At the hybrid DFT (HSE06) level, Ti on Ga's site next to interstitial H in β-Ga2O3 [C2/m] (charge +1, spin 1/2, on the Ga site with 6 O at a mean 2.00 Å, about C1 symmetry, nucleus: Ga with 4 O at 1.83 to 1.86 Å, 3.33 Å from the atom with the most spin) (remark: rough, as it's sensitive to the k-mesh; the isotropic part lacks core polarization) shows a gallium-69 hyperfine parameter along the principal axis of weakest coupling of 38.0 MHz, a gallium-69 hyperfine parameter along the principal axis of second-strongest coupling of 38.4 MHz and a ⁶⁹Ga principal hyperfine coupling constant (largest in magnitude) of 42.7 MHz. At the hybrid DFT (HSE06) level, interstitial W in wurtzite GaN [P63mc] (charge +2, spin 1, about Cs symmetry, nucleus: Ga with 4 N at 1.93 to 2.00 Å, 4.54 Å from the atom with the most spin) (remark: the isotropic part lacks core polarization) shows a gallium-69 hyperfine parameter along the principal axis of weakest coupling of 39.8 MHz, a gallium-69 hyperfine parameter along the principal axis of second-strongest coupling of 39.9 MHz and a ⁶⁹Ga principal hyperfine coupling constant (largest in magnitude) of 47.9 MHz.